Simulation summary

formula  symmetry  case  theory  remark  mean electron mass [electron masses]
PdTeO3  P21/m  sheet, 2 layers  r2SCAN  -  1.41
CsAg2BrCl2  Cmcm, No. 63  -  r2SCAN  -  0.43
Ca2Sb2O2Se3  C2/m, No. 12  -  r2SCAN  -  0.31
K2NaNbO4  I-4, No. 82  -  r2SCAN  -  0.64
Rb2MgCdF6  Fm-3m, No. 225  -  r2SCAN  -  0.54
AlNbO4  P2/c, No. 13  -  LDA  -  1.34
CsKAcBiTe4  P2/m, No. 10  -  SCAN  doubtful  0.25
B6P  R-3m, No. 166  -  PBEsol+D3  -  0.37